## Ca2MgSi2 (space group P4/mbm)
r2SCAN results
formation enthalpy: -0.46 eV atom⁻¹

## Fr3PoF8 (space group I-42m)
r2SCAN results
formation enthalpy: -2.56 eV atom⁻¹

## HfMnIr2 (space group Pmmm)
r2SCAN results
formation enthalpy: -0.79 eV atom⁻¹

## Fe3(P2O7)2 (space group P21/c)
r²SCAN+U results
formation enthalpy: -2.23 eV atom⁻¹

## Ca2Pt7AlSi3 (space group I-4m2)
r2SCAN results
formation enthalpy: -0.98 eV atom⁻¹

## MoRu (space group Cmmm)
r2SCAN results
formation enthalpy: 0.01 eV atom⁻¹

## SnV2(P2O7)2 (space group P1)
r²SCAN+U results
formation enthalpy: -2.43 eV atom⁻¹

## CaLaAgGe (space group F-43m)
r2SCAN results
formation enthalpy: -0.60 eV atom⁻¹

## Ca2MnRuO6 (space group P21/m)
r²SCAN+U results
formation enthalpy: -2.37 eV atom⁻¹

## La2Pt3AuSb4 (space group P-4m2)
r2SCAN results
formation enthalpy: -0.91 eV atom⁻¹

## Mn2AuGa (space group P4/mmm)
r2SCAN results
formation enthalpy: -0.27 eV atom⁻¹

## InGa2Sn3 (space group Pn-3m)
r2SCAN results
formation enthalpy: 0.16 eV atom⁻¹

## Na6Po2O (space group P-3m1)
r2SCAN results
formation enthalpy: -1.09 eV atom⁻¹

## Na3Ce2PrS6 (space group C2/m)
r2SCAN results
formation enthalpy: -2.08 eV atom⁻¹

## K2TiBr2Cl4 (space group I4/mmm)
r²SCAN+rVV10 results
formation enthalpy: -1.99 eV atom⁻¹

## KO2 (space group P21/c)
r2SCAN results
formation enthalpy: -0.94 eV atom⁻¹
lab value: KO2 (tetragonal, I4/mmm): formation enthalpy -284.5 kJ/mol, or -0.9829 eV/atom (298 K)

## La2Au3Ga4Ge (space group P-4m2)
r2SCAN results
formation enthalpy: -0.72 eV atom⁻¹

## Na5RhO5 (space group C2/m)
r2SCAN results
formation enthalpy: -1.31 eV atom⁻¹

## Rh5Zn4Sn (space group P4/mmm)
r2SCAN results
formation enthalpy: -0.45 eV atom⁻¹

## Ti2SbSe2 (space group R-3m)
r²SCAN+rVV10 results
formation enthalpy: -0.94 eV atom⁻¹

## YbPtSi (space group Pnma)
r2SCAN results
formation enthalpy: -1.16 eV atom⁻¹

## Ti6Zn5Sn (space group Cmmm)
r2SCAN results
formation enthalpy: -0.29 eV atom⁻¹

## K3Pu2SbTe6 (space group C2/m)
r²SCAN+rVV10 results
formation enthalpy: -1.17 eV atom⁻¹

## V2MoCo9 (space group R3m)
r2SCAN results
formation enthalpy: 0.03 eV atom⁻¹

## Li2CeMoO4 (space group I-4m2)
r²SCAN+U results
formation enthalpy: -2.47 eV atom⁻¹

## Sr3MgP (space group Pm-3m)
r²SCAN+rVV10 results
formation enthalpy: -0.58 eV atom⁻¹

## CsRbPo5 (space group Cm)
r²SCAN+rVV10 results
formation enthalpy: -0.58 eV atom⁻¹

## NaLiNb2Se4 (space group P-3m1)
r2SCAN results
formation enthalpy: -1.22 eV atom⁻¹

## Mg2ScCl6 (space group P-1)
r²SCAN+rVV10 results
formation enthalpy: -2.22 eV atom⁻¹

## CsAcGeO4 (space group P21/m)
r2SCAN results
formation enthalpy: -2.56 eV atom⁻¹

## KHf2Te4 (space group C2/m)
r²SCAN+rVV10 results
formation enthalpy: -1.05 eV atom⁻¹

## Na2MnTe2 (space group Ibam)
r²SCAN+rVV10 results
formation enthalpy: -0.93 eV atom⁻¹